Calculations on NbVO5 in P4/nmm with DFT (PBEsol) yield an orientationally averaged electronic relative permittivity ε_r,∞ of 5.551 and an orientationally averaged refractive index in the long-wavelength limit of 2.356.

With HSE06 hybrid DFT, we obtain for beta-MoZnO4 ([001] axis strained by +3%, remaining dimensions unchanged) an avg. NN distance r_NN of 1.844 angstrom, a d_min(O–first shell) of 1.756 angstrom and a distance from oxygen to the furthest atom in its first coordination sphere of 2.193 angstrom.

Calculations on NbSc2B6 in P6/mmm with PET-OMAD-S (machine-learned potential) yield a bulk modulus of 202 GPa.

Calculations on Cu4HfMg in F-43m with HSE06 hybrid DFT yield a formation energy per atom of -0.10 eV per atom.

Calculations on TiAl3-type Pd3V ((001) plane strained biaxially by +2%, remaining dimensions unchanged) with HISS (remark: doubtful) yield an energy relative to the unstrained structure of 12.20 meV atom⁻¹ and a mean in-plane stress (negative in compression) of 6.153 GPa.

With GAM, we obtain for Pb4SrSe5 in Immm (remark: doubtful) an electron effective mass m* of 0.33 m_0.

Calculations on ramsdellite-type TiO2 ((100)-plane biaxial strain: +2.4%) with r2SCAN meta-GGA yield a distance from oxygen to the furthest atom in its first coordination sphere of 2.079 angstrom and a lattice strain perpendicular to the (100) planes of -1.716 %.

With r2SCAN meta-GGA, we obtain for HfPtS2 in R-3m an average DOS within approximately ±0.2 eV of the Fermi level of 0.563 states/eV per atom, a Fermi-surface average of v_F of 3.246 10⁵ m/s, a Drude plasma energy ħω_p averaged over directions of 3.248 eV, an intraband plasma frequency ω_p (E ∥ ab) of 2.991 eV, an unscreened plasma frequency along c of 3.708 eV and a directionally averaged resistivity–mean free path product of 19.12 10⁻¹⁶ Ω m².